Within r2SCAN+rVV10, one Cs atom on free-standing monolayer 1H-MoS2 with O in place of both S atoms of one column (where it lands) (remark: the spin state depends on the k-mesh) is found to have a Hirshfeld atomic spin moment, Cs of 0.00 μB and a spin moment of the whole cell (N↑ − N↓) of 1 μB.